Calculated properties

r2SCAN meta-GGA predicts that Hf4CS5 in C2/m, no. 12 has an elastic constant C44 of 63.7 GPa, an elastic constant C55 of 45.4 GPa, an elastic constant C66 of 65.6 GPa, an elastic constant C15 of 1.5 GPa, an elastic constant C25 of -8.0 GPa and an elastic constant C35 of -12.0 GPa.
r2SCAN+rVV10 gives GdInPo2 in R-3m, no. 166 an E_f of -0.88 eV per atom.
r2SCAN+rVV10 predicts that BaPtAs in P213 has a 5p-projected electron count per Ba site in the occupied bands of 6.0, an occupied Ba 5p band center relative to the Fermi level of -13.83 eV, a 5d-projected electron count per Pt site in the occupied bands of 9.2, an occupied Pt 5d band center relative to the Fermi level of -3.52 eV, a 4s-projected electron count per As site in the occupied bands of 1.7 and an occupied As 4s band center relative to the Fermi level of -11.52 eV.
r2SCAN meta-GGA predicts that Na8GeP4 in Fd-3m, no. 227 has a conduction-band density-of-states effective mass of 0.20 mₑ, a 300 K effective density of conduction-band states N_C of 2.3e+18 per cm³, a spacing of the two lowest CBs of 0.69 eV, a hole effective mass m_h* of 3.2 mₑ, a m_h* (DOS) of 12 mₑ and a valence-band effective DOS at 300 K of 1e+21 per cm³.
r2SCAN meta-GGA predicts that Ba8Ag2In3 in Cmmm, no. 65 has an average Bader charge of Ba of 1.01 e, an average Bader charge of Ag of -1.57 e and an average Bader charge of In of -1.64 e.
r2SCAN meta-GGA gives TiCrRhZn in F-43m, no. 216 a volume-normalized absorption cross section of a small nanosphere in water (400–700 nm) of 10 μm²/μm³ and a volume-normalized absorption cross section of a small nanosphere in water (700–1350 nm) of 2.5 μm²/μm³.
r2SCAN meta-GGA predicts that Np2ClF6 in Immm, no. 71 has a modulus of the Np atomic spin moment with SO coupling of 2.89 Bohr magnetons and a total spin mag. moment incl. SO coupling of 6.73 μB per formula unit.
r2SCAN meta-GGA predicts that ScNiIrSn in F-43m, no. 216 has a K_0 of 166 GPa.
r2SCAN meta-GGA predicts that CaSc4Pd5 in P4/mmm, no. 123 has an interband imaginary permittivity ε″ at 0.5 eV of 74, an interband imaginary permittivity ε″ at 0.75 eV of 36, an interband imaginary permittivity ε″ at 1 eV of 24, an interband imaginary permittivity ε″ at 1.25 eV of 15, an interband imaginary permittivity ε″ at 1.5 eV of 8.6 and an interband imaginary permittivity ε″ at 2 eV of 4.9.
r2SCAN meta-GGA predicts that Ba3Ag2Zn9 in Immm, no. 71 has a lightness (L*) of 79, a CIELAB red-green coordinate a* of 1, a b* of 0.00 and a C* of 1.
r2SCAN meta-GGA predicts that Sr3Ga2Si in Pnma has an average Bader charge of Sr of 1.28 e, an average Bader charge of Ga of -1.30 e and an average Bader charge of Si of -1.22 e.
r2SCAN+rVV10 predicts that Ba2CuZn in P63/mmc has a 5p-projected electron count per Ba site in the occupied bands of 6.0, an occupied Ba 5p band center relative to the Fermi level of -14.29 eV, a 3d-projected electron count per Cu site in the occupied bands of 9.9, an occupied Cu 3d band center relative to the Fermi level of -2.95 eV, a 3d-projected electron count per Zn site in the occupied bands of 10 and an occupied Zn 3d band center relative to the Fermi level of -7.37 eV.
r2SCAN+rVV10 predicts that C12H10MnN2O6 in C2/c, no. 15 has a formation energy relative to the convex hull of 186 meV/atom, a cohesion energy of 5.21 eV per atom and a crystallographic density D_x of 1.96 g/cm³.
r2SCAN meta-GGA predicts that La2RhCu in Amm2, no. 38 has a reflectance (λ = 450 nm) of 50 %, a reflectance (λ = 550 nm) of 53 %, a reflectance (λ = 633 nm) of 57 % and a reflectance (λ = 650 nm) of 58 %.
r2SCAN meta-GGA gives TiPo in P63/mmc a net magnetic moment μ of 0.00 μB per atom.
r2SCAN meta-GGA predicts that Nb2Co3Si in P6_3/mmc, no. 194 has a net magnetic moment μ of 0.00 μB per atom.